Simulation summary

* bare W(110), reaction MoCp2H2 → MoH(C5H5)2* + H* (MoCp2H2 = bis(cyclopentadienyl)dihydridomolybdenum), 1.13 nm² cell: r2SCAN+rVV10 Bader charge on the reacting W atom in the transition state 0.26 e, Bader charge on the reacting Mo atom in the transition state 0.89 e, Bader charge on the reacting H atom in the transition state -0.38 e